Simulation summary

Task: estimate the r2SCAN on r2SCAN+rVV10 geometries result for a Cl atom (bonded to Mo) of intact adsorbed MoCl5 on clean Si-Co-Si trilayer-terminated CoSi$_{2}$(111) (coverage 0.91 per nm²) (remark: at best metastable, as a reacted form is lower).
Answer: ground-state QTAIM charge of Cl -0.54 e and on-site spin magnetic moment μ$_{s}$ of Cl (ground state, no core hole) 0.11 μB

Q: What does r2SCAN on r2SCAN+rVV10 geometries give for a Cl atom (bonded to Ti; Cl-Ti 2.23 Å) of intact adsorbed TiCl4 on bare amorphous Al$_{2}$O$_{3}$ substrate (coverage 0.90 per nm²) (remark: one small patch, and a learned potential made the glass; at best metastable, as a reacted form is lower)?
A: The ground-state QTAIM charge of Cl is -0.51 e, the q$_{Bader}$(Cl) with the core hole (hole charge included) is 0.10 e and the Bader electrons gained by the adsorbate upon core-hole creation (overestimates the charge transfer) is 0.28.

Task: estimate the r2SCAN on r2SCAN+rVV10 geometries result for a Cl atom (bonded to B, and to Zn of the surface; one of 2 alike) of intact adsorbed BCl3 on hydroxylated wurtzite ZnO(0001) with a bridging OH density of 5.6 × 10¹⁴ cm⁻² (coverage 0.92 per nm²) (remark: the slab has an unscreened polarization field; at best metastable, as a reacted form is lower; a bond of the surface opens).
Answer: ground-state QTAIM charge of Cl -0.69 e, q$_{Bader}$(Cl) with the core hole (hole charge included) 0.01 e, Bader electrons gained by the adsorbate upon core-hole creation (overestimates the charge transfer) 0.20 and spread of the Cl 2p3/2 initial-state shifts across like atoms (highest minus lowest) 0.27 eV

Task: estimate the r2SCAN on r2SCAN+rVV10 geometries result for a Cl atom (bonded to Si of the surface) of reacted MoO2Cl2 (split into ClMoO2 (on Si) and Cl (on Si)) on bare 2×2 adatom–rest-atom reconstructed (111) face of Si (coverage 0.65 per nm²) (remark: the real surface's full reconstruction is left out; other products may be lower).
Answer: ground-state QTAIM charge of Cl -0.76 e

Q: What does r2SCAN give for an excess chlorine atom in a-Ta$_{50}$C$_{25}$N$_{25}$ (in one cell, at the highest saddle of the easiest endless path, with nearby atoms Ta 2.29, Ta 2.32, C 2.40, Ta 2.41, C 2.54, C 2.59, N 2.59, C 2.62 Å away) (remark: a learned potential made the glass)?
A: The Bader effective charge of Cl is -0.69 e, the Cl partial volume (approx.) is 29.0 Å^3 and the largest displacement of any host atom (here C) is 2.78 Å.

Task: estimate the r2SCAN on r2SCAN+rVV10 geometries result for a Cl atom (bonded to Mo, and to C of the surface) of intact adsorbed MoO2Cl2 on bare diamond(100), with symmetric dimers (2×1) (coverage 0.99 per nm²) (remark: partly dissociated, with a bond stretched by over 18%).
Answer: ground-state QTAIM charge of Cl -0.24 e, q$_{Bader}$(Cl) with the core hole (hole charge included) 0.22 e and Bader electrons gained by the adsorbate upon core-hole creation (overestimates the charge transfer) 0.43

Q: What does r2SCAN on r2SCAN+rVV10 geometries give for a Cl atom (bonded to Si; Cl-Si 2.11 Å; one of 4 alike) of intact adsorbed Si2Cl6 on pristine Si$_{0.5}$Ge$_{0.5}$(100) with buckled dimers in a p(2×2) arrangement (coverage 0.82 per nm²) (remark: one random arrangement of the alloy; at best metastable, as a reacted form is lower)?
A: The ground-state QTAIM charge of Cl is -0.74 e, the q$_{Bader}$(Cl) with the core hole (hole charge included) is -0.04 e, the Bader electrons gained by the adsorbate upon core-hole creation (overestimates the charge transfer) is 0.28 and the spread of the Cl 2p3/2 initial-state shifts across like atoms (highest minus lowest) is 0.26 eV.

Task: estimate the r2SCAN on r2SCAN+rVV10 geometries result for a Cl atom (bonded to Si; accepting an H bond from O; one of 2 alike) of intact adsorbed Si2Cl6 on amorphous HfO2 with 6.7 OH per nm² (coverage 0.84 per nm²) (remark: one small patch, and a learned potential made the glass; at best metastable, as a reacted form is lower).
Answer: ground-state QTAIM charge of Cl -0.74 e, q$_{Bader}$(Cl) with the core hole (hole charge included) -0.01 e, Bader electrons gained by the adsorbate upon core-hole creation (overestimates the charge transfer) 0.14 and spread of the Cl 2p3/2 initial-state shifts across like atoms (highest minus lowest) 0.31 eV

Task: estimate the r2SCAN on r2SCAN+rVV10 geometries result for a Cl atom (in Cl5Si2; bonded to Si, and to Cu of the surface; Cl-Si 2.17 Å, Cl-surface Cu 2.55 Å) of reacted Si2Cl6 (split into Cl5Si2 (on Cu) and Cl (on Cu)) on clean Cu(100) surface (coverage 0.99 per nm²) (remark: other products may be lower).
Answer: ground-state QTAIM charge of Cl -0.72 e, q$_{Bader}$(Cl) with the core hole (hole charge included) -0.09 e and Bader electrons gained by the adsorbate upon core-hole creation (overestimates the charge transfer) 0.62

Task: estimate the r2SCAN on r2SCAN+rVV10 geometries result for a Cl atom (in Cl2OS; bonded to S; Cl-S 2.43 Å) of reacted SOCl2 (turned into CH3Cl2OS (with CH3 from the slab, on Si)) on TMS-functionalized α-cristobalite SiO$_{2}$(101) with 2.4 O-TMS and 2.4 OH per nm² (coverage 0.61 per nm²) (remark: one of several forms of this termination; other products may be lower).
Answer: ground-state QTAIM charge of Cl -0.58 e, q$_{Bader}$(Cl) with the core hole (hole charge included) 0.07 e and Bader electrons gained by the adsorbate upon core-hole creation (overestimates the charge transfer) 0.18

Q: What does r2SCAN on r2SCAN+rVV10 geometries give for a Cl atom (no bond to the surface; accepting 3 H bonds from O; one of 2 alike) of reacted SiH2Cl2 (split into SiH2 (on O) and 2 × Cl (with no bond to the surface)) on hydroxylated (111) surface of MgO with a bridging OH coverage of 13.1 nm⁻² (coverage 1.09 per nm²) (remark: other products may be lower)?
A: The ground-state QTAIM charge of Cl is -0.71 e, the q$_{Bader}$(Cl) with the core hole (hole charge included) is 0.06 e and the Bader electrons gained by the adsorbate upon core-hole creation (overestimates the charge transfer) is 0.20.

Task: estimate the r2SCAN on r2SCAN+rVV10 geometries result for a Cl atom (in Cl3Si; bonded to Si; one of 2 alike) of reacted SiCl4 (split into Cl3Si (on Cu and O) and Cl (on Cu)) on clean (111) surface of Cu$_{2}$O (coverage 0.81 per nm²) (remark: another termination may be more stable; the surface is metastable, as it has a lower form; includes a rearrangement of the slab; other products may be lower).
Answer: ground-state QTAIM charge of Cl -0.72 e

Task: estimate the r2SCAN on r2SCAN+rVV10 geometries result for a Cl atom (bonded to 3 Ta of the surface) of the adsorbed product of the step AlCl3 → AlCl2* + Cl* on bare Ta(110) (coverage 0.81 per nm²) (remark: the product may have lower forms).
Answer: ground-state QTAIM charge of Cl -0.73 e, q$_{Bader}$(Cl) with the core hole (hole charge included) -0.17 e and Bader electrons gained by the adsorbate upon core-hole creation (overestimates the charge transfer) 0.49

Q: What does r2SCAN on r2SCAN+rVV10 geometries give for a Cl atom (bonded to Ta; Cl-Ta 2.37 Å) of intact adsorbed TaCl5 on clean Al(111) surface (coverage 0.91 per nm²)?
A: The ground-state QTAIM charge of Cl is -0.55 e.

Task: estimate the r2SCAN on r2SCAN+rVV10 geometries result for a Cl atom (bonded to Mo; accepting an H bond from O) of intact adsorbed MoO2Cl2 on hydroxylated (0001) slab of hexagonal La$_{2}$O$_{3}$ (OH coverage: 10.0 nm⁻²) (coverage 0.83 per nm²) (remark: one of several forms of this termination; the surface is metastable, as it has a lower form; partly dissociated, with a bond stretched by over 18%; a bond of the surface opens).
Answer: ground-state QTAIM charge of Cl -0.59 e

Task: estimate the r2SCAN result for Cl migration by the interstitial mechanism in PtAl2 (Fm-3m) (at rest Cl takes a site of Pt and pushes that atom out, at the highest saddle for diffusion in three dimensions, Cl next to 2 Al and 2 Pt, host Al displaced off the lattice sites).
Answer: net Bader charge of chlorine -0.86 e and QTAIM atomic basin volume of Cl 19.0 Å^3